* BN (F-43m), H on N's site: DD-RSH-CAM shortest H–N bond length, q = -2 1.03 Å, displacement of H from the lattice site in charge state -2 1.94 Å
* orthorhombic Si₂CN₄ (silicon carbodiimide nitride) (Aea2), hydrogen interstitial defect (Hᵢ): DFT-r2SCAN shortest H–N bond length, q = +1 1.04 Å, shortest H–C bond length, q = -1 1.11 Å
* sinoite (disilicon dinitride oxide), hydrogen interstitial defect (Hᵢ): DFT-HSE06 shortest H–N bond length, q = +1 1.04 Å, shortest H–Si bond length, q = -1 1.52 Å